Computed values

| Formula | Case | Theory | Remark | Thermodynamically stable charge state at EF = E_VBM of monoclinic HfO2 [e] | Thermodynamically stable charge q with EF at EC of monoclinic HfO2 [e] |
|---|---|---|---|---|---|
| V_O near the m-HfO2(001)/a-SiO2 interface | interface 1 + 5.9 Å into m-HfO2, 3 hafnium neighbours | HISS | one site in one model; shallow levels aren't counted | 2 | -2 |